the gas-phase addition MoO2F2 + BCl3 → MoO(BCl2O)ClF2 / CCSD(T)//ωB97X-D3(BJ) (remark: not checked against measurements) / ΔH of reaction at 298 K -65.3 kJ mol⁻¹
gas-phase reaction CH3NC(CH3)NCH2 → CH3C(N)NCH2 + CH3 / optB88-vdW//PBE0-D3(BJ) (remark: not checked against measurements) / molar reaction enthalpy at 298 K 307.8 kJ mol⁻¹
the gas-phase reaction Zr(NEtMe)(OMe)3 → Zr(NHMe)(OMe)3 + C2H4 / PBE0-D3(BJ) (remark: not checked against measurements) / enthalpy change of the reaction at 298 K 98.8 kJ mol⁻¹ / entropy change of the reaction at 298 K and 1 bar 177 J/(mol K)
gas-phase reaction SiH3(NiPr2) + NH3 → SiH3(NH2) + HNiPr2 / ωB97M(2)//PBE0-D3(BJ) (remark: not checked against measurements) / enthalpy change of the reaction at 298 K -6.5 kJ mol⁻¹
gas-phase conversion of TiI4 to Ti(OOH)I3 via protonolysis by H2O2 with release of HI / PBE0-D3(BJ)//ωB97X-D3(BJ) (remark: the same calculation in ωB97M-V missed its lab check on transition metals' reaction enthalpies) / ΔH of reaction at 298 K -8.9 kJ mol⁻¹
gas-phase reaction CH3C(CH2)OH → CH3C(CH2)O + H / r2SCAN-D4//PBE0-D3(BJ) / molar reaction enthalpy at 298 K 331.2 kJ mol⁻¹
the gas-phase reaction Al(CH3CH(CH2)CH3)2(MeCp) → Al(CH3CH(CH2)CH3)(MeCp)(CH3) + CH3CHCH2 / ωB97M-V//PBE0-D3(BJ) (remark: not checked against measurements) / molar reaction enthalpy at 298 K 82.3 kJ mol⁻¹
gas-phase reaction CH3NC(CH3)NCO → CH3NCCH2 + NHCO / optB88-vdW//PBE0-D3(BJ) (remark: not checked against measurements) / molar reaction enthalpy at 298 K 113.9 kJ mol⁻¹